Simulation summary

Formula & Space group & System & Theory & Remark & Result \\
\hline
CaCdSe2 & R-3m & wavelength: 355, thickness: 2000, diameter: 50, bias: 3, gap: HSE06, bands: semilocal & HSE06, with r2SCAN's spin-orbit correction & - & computed photodiode Eg 2.48 eV \\
ScCoB2 & Pnma & spin-orbit: if heavy & r²SCAN & - & ρph(300 K) along the best-conducting direction (r2SCAN, SOC-corrected where applicable) 41.34 μΩ cm; maximum-to-minimum directional resistivity ratio from r2SCAN with any spin-orbit coupling correction 2.09; phonon-limited resistivity at 77 K from the Ziman formula (r2SCAN, including any spin-orbit correction) 4.32 μΩ cm; phonon-limited TCR at 300 K (r2SCAN, including any SOC correction) 0.437 % per K; Drude scattering time τ at 300 K 26.1 fs; unscreened plasma frequency ωp from the r²SCAN functional 1.82 eV \\
Zn3Ga9O16 & P-4m2 & - & r²SCAN & - & computed E_gap 0.00 eV \\
NaSc2ZrO2N2 & R-3m & wavelength: 633, thickness: 10 & PBEsol, for the best-conducting or the mean polarisation & - & lowest plasmon resonance energy (max-conductivity or avg. polarization) 1.55 eV; ħω at interband Im ε = 1 (best-conducting or mean polarization) 1.68 eV \\
SrTh4V6O24 & C2 & - & r2SCAN+U & - & magnetic moment 0.00 μ_B/atom \\
Ba2Ni2Cu & R-3m & (0001) surface, no spin & r²SCAN & - & surface formation energy 0.25 J m-2 \\
RbBaTiTaO6 & P63/mmc & - & r²SCAN & - & magnetic moment 0.00 μ_B/atom \\
Ca2Pt3O8 & R-3m & - & r²SCAN & - & heat of formation -1.54 eV per atom \\
Tc3O8 & P4/mmm & - & r²SCAN & - & heat of formation -1.36 eV per atom \\
NdNiGe2 & Cmcm & - & r²SCAN & 4f levels left out & computed E_gap 0.00 eV \\
Al3AsS3 & Cm & (310) facet & r²SCAN & - & surface formation energy 0.68 J m-2 \\
Ba2PbTaO6 & R-3 & - & LDA & - & calculated density 8.45 g/cm³; energy relative to competing phases 44 meV/atom; DOS(EF) 0.24 per eV per atom \\
Sc2PS & R-3m & - & r2SCAN, from the Fermi surface & - & mean plasma frequency 4.96 eV \\
PbSnS2 & Pmc21 & - & r2SCAN+rVV10 & - & effective mass of electrons 0.24 mₑ \\
ZnSi2PN5 & P21 & - & r²SCAN & - & calculated density 3.87 g/cm³; energy relative to competing phases 137 meV/atom; cohesive energy 5.04 eV per atom \\
Ra7BaPd2Te2 & P21/m & - & r2SCAN+rVV10 & - & heat of formation -0.82 eV per atom \\